[r²SCAN+rVV10] monoclinic Ti2Pt2Se5Te3 (Pm, #6): calculated energy band gap = 0.00 eV
[AM05] monoclinic Cu2Al9 (P21/c, #14), strained +2.25% in shear between [010] and [100]: calculated energy band gap = 0.00 eV